When the (110) surface of LiMoOsAl (space group F-43m) (10.6 Å thin film) is calculated with vdW-DF-cx, the DOS within ~0.2 eV of E$_{F}$ is 0.636 states/eV per atom.